Calculated properties

- bare Ru(0001), reaction SiH2(NEt2)2 → C8H21N2Si* + H* (by C-H scission; SiH2(NEt2)2 = bis(diethylamino)silane) at a full inhibitor layer of (dimethylamino)trimethylsilane (bound by SiMe3(NMe2) → SiC5H14N* + ½ H2; 1.9 per nm²), 1.57 nm² cell: r2SCAN+rVV10 (remark: an unconfirmed saddle; the inhibitors move aside, over an unknown barrier) C–H distance between the reacting atoms in the transition state 1.54 Å, H–Ru distance between the reacting atoms in the transition state 1.70 Å, C–Ru distance between the reacting atoms in the transition state 2.30 Å
- clean Cu(111), reaction HfCp(NMe2)3 → C11H22HfN3* + H* (by C-H scission; HfCp(NMe2)3 = (cyclopentadienyl)tris(dimethylamido)hafnium) at a full inhibitor layer of CF3COOH (bound by CF3COOH → C2O2F3* + ½ H2; 6.1 per nm²), less one molecule per cell,, lateral cell area: 1.48 nm²: r2SCAN+rVV10 (remark: an unconfirmed saddle; the inhibitors move aside, over an unknown barrier) C–H distance between the reacting atoms in the transition state 1.66 Å, H–Cu distance between the reacting atoms in the transition state 2.93 Å, C–Cu distance between the reacting atoms in the transition state 3.76 Å
- clean W(110), reaction Hf(MeCp)2Me(OMe) → C14H19HfO* + H* (by C-H scission; Hf(MeCp)2Me(OMe) = methoxo(methyl)bis(methylcyclopentadienyl)hafnium) at a full inhibitor layer of butanal (bound by butanal → C4H7O* + ½ H2; 4.0 per nm²), less one molecule per cell,, lateral cell area: 1.48 nm²: r2SCAN+rVV10 C–H distance between the reacting atoms in the transition state 1.53 Å, H–W distance between the reacting atoms in the transition state 1.85 Å, C–W distance between the reacting atoms in the transition state 2.29 Å